Simulation summary

With r²SCAN+rVV10, we obtain for initially bare NbN(100) with 2.6 N per 100 Å² replaced by O (0.78 nm² surface cell) (remark: a rebuilt layer, which a real surface needn't reach; from a provisional projection) an average ICOHP of the O-Nb bonds for added O coordinated to 1 Nb of -11.88 eV and a mean O-Nb bond order (ICOBI) for added O bonded to 1 Nb of 1.97.